With HSE06@PBE, we obtain for a free-standing 2D crystal of monoclinic arsenic(III) selenide (C2/m, #12) (2 layers) an ionisation energy of 5.37 eV.

Calculations on 1T-silicon ditelluride with DFT-LDA yield a cell volume per atom of 26.9 A^3/atom.

Calculations on the orthorhombic tungsten diarsenide (110) surface (Cmc2_1, #36) (12.6 Å film) with r²SCAN yield a vacuum work function of 3.55 eV.

Calculations on As substituting for Si (site 5 of 7) in SnSi7 (P2/m) (1 in 28) with vdW-DF-cx yield a theoretical E_LUMO − E_HOMO of 0.000 eV.